With PBE0, we obtain for EuIrGe3 (europium iridium germanide) (space group #107) an elastic constant C33 of 175 GPa, an elastic constant C44 of 40.6 GPa and an elastic constant C66 of 44.5 GPa.
With r²SCAN+D3, we obtain for intermetallic LuNi (space group #62) a lattice constant a of 6.856 Å, a lattice constant b of 4.001 Å and a lattice constant c of 5.275 Å.
With HSEsol, we obtain for rhenium tetraboride (space group #194) a formation energy of -0.24 eV/atom.
With r²SCAN+D4, we obtain for CeRhAs (cerium rhodium arsenide) (space group #62) an elastic constant C33 of 216 GPa, an elastic constant C44 of 30.5 GPa and an elastic constant C66 of 40.4 GPa.